First-principles data

DFT (r2SCAN) predicts that the (100) facet of BaNi2S4 (P2_1/m) (Ba termination above 2 S, from the bulk band edges) has an electron affinity (EA) of 2.9 eV.

hybrid DFT (HSE06) gives the (001) facet of CaCuP2O7 (P2_1/c) (O termination above Ca, from the bulk band edges) an electron affinity (EA) of 4.0 eV.

hybrid DFT (HSE06) gives the (0001) facet of RbGdSe2 (R-3m) (half a plane of Rb termination above Se, from the bulk band edges) an electron affinity (EA) of -0.6 eV.

DFT (r2SCAN) gives the (112) facet of Ag2CuAsO4 (P1) (half a plane of O termination above O, O and O, from the bulk band edges) an electron affinity (EA) of 5.5 eV.

r2SCAN+rVV10 gives the (311) facet of Nd7S6Cl9 (P2/c) (Cl termination above Cl, Cl and S2Cl2, from the bulk band edges) (remark: 4f levels left out) an electron affinity (EA) of 3.8 eV.

DFT (r2SCAN) predicts that the (001) surface of Cu2CoSiS4 (I-42m) (ending in half a plane of Cu over 2 S, from the bulk band edges) has an electron affinity (EA) of 4.3 eV.

hybrid DFT (HSE06) predicts that the (10-2) facet of BiScSe3 (P2_1/m) (Se termination above BiSe, Sc and Se, from the bulk band edges) has an electron affinity (EA) of 4.3 eV.

DFT (r2SCAN) predicts that the (101) facet of BaZrO3 (Imma) (BaO termination above ZrO2, from the bulk band edges) has an electron affinity (EA) of 0.2 eV.

DFT (r2SCAN) gives the (111) facet of Sr4AlTaO8 (Cmmm) (half a plane of O termination above 2 Sr, from the bulk band edges) an electron affinity (EA) of 0.3 eV.

In the lab, ZnS (phase not stated) shows an electron affinity of 3.9 eV (300 K). DFT (r2SCAN) predicts that the (21-30) facet of 10H-ZnS (P6_3mc) (Zn3S3 termination above Zn4S4, from the bulk band edges) has an electron affinity (EA) of 3.7 eV.

DFT (r2SCAN) predicts that the (10-1) surface of Ge2TeS (P21/m) (ending in Te over Ge, from the bulk band edges) has an electron affinity (EA) of 4.0 eV.

r2SCAN+rVV10 gives the (100) facet of C14H12N4PbS2 (Pc) (S (out of HS) termination above half a plane of C, N and Pb, from the bulk band edges) an electron affinity (EA) of 3.4 eV.

DFT (r2SCAN) predicts that the (111) facet of elpasolite Cs2NaBiF6 (Fm-3m) (half a plane of Na termination above CsF3, from the bulk band edges) has an electron affinity (EA) of -0.2 eV.

r2SCAN+rVV10 gives the (11-1) facet of K3DyAs2S8 (C2/c) (half a plane of K termination above half a plane of K, half a plane of K and S, from the bulk band edges) (remark: 4f levels left out) an electron affinity (EA) of 2.4 eV.

DFT (r2SCAN) gives the (010) facet of SrRh2(P2O7)2 (P-1) (half a plane of SrRh termination above O, from the bulk band edges) an electron affinity (EA) of 2.7 eV.

hybrid DFT (HSE06) predicts that the (101) surface of chalcopyrite AgInSe2 (I-42d) (ending in Se over In, Se and In, from the bulk band edges) has an electron affinity (EA) of 5.1 eV.